{"compound": "ordered W₀.₅Mo₀.₅", "space_group": "Cmme", "system": "-1.6% biaxial strain in the (001) plane", "method": "SevenNet-0 (machine-learned potential)", "E(ε) − E(0) [meV/atom]": 6.099, "average of the two in-plane principal stresses (tension taken as positive) [GPa]": -4.286}
{"compound": "Ba₂SrTi₃O₉", "space_group": "Cmmm", "system": "+1.6% uniaxial strain along [100]", "method": "r2SCAN", "V/N [Å3/atom]": 13}
{"compound": "YAlN₂", "space_group": "I4₁/amd", "method": "LDA", "remark": "doubtful: it includes the strain energy of another functional's geometry", "formation energy [eV atom⁻¹]": -1.6}
{"compound": "InAl₅P₂As₄", "space_group": "Pmm2", "system": "-1.2% biaxial strain in the (010) plane", "method": "PBEsol", "conduction-band effective mass [m_e]": 0.30}
{"compound": "fcc Cu", "expt.": "bulk modulus = 137 GPa (fcc, 298 K)", "method": "r2SCAN", "compression modulus [GPa]": 161}
{"compound": "B₂PN", "system": "two-dimensional structure, -1.5% biaxial strain in its plane", "method": "GFN1-xTB (tight binding)", "calculated electronic band gap [eV]": 0.9}
{"compound": "GaAlNP", "space_group": "Pmm2", "method": "r2SCAN+D3(BJ)", "remark": "doubtful", "average DOS within approximately ±0.2 eV of the Fermi level [states/eV per atom]": 0.017}
{"compound": "InGaAl2O6", "space_group": "Cm", "method": "LDA", "V/N [Å3/atom]": 10}